| Crystal | Symmetry | System | Functional | Result |
|---|---|---|---|---|
| ordered Hf0.5Ti0.5N | P4/mmm | (110) surface plane | BEEF-vdW, on RPBE's structures | energy of adsorption Ead of hydrogen at the BEEF-vdW level -0.26 eV |
| orthorhombic TiNiSi | Pnma | (101) surface | BEEF-vdW, on RPBE's structures | energy of adsorption Ead of hydrogen at the BEEF-vdW level -0.77 eV; OH adsorption energy (BEEF-vdW) -1.95 eV; difference in adsorption energies (H minus OH) at the BEEF-vdW level 1.18 eV |
| IrSiZr | Pnma | (101) surface plane | BEEF-vdW, on RPBE's structures | energy of adsorption Ead of hydrogen at the BEEF-vdW level -0.73 eV |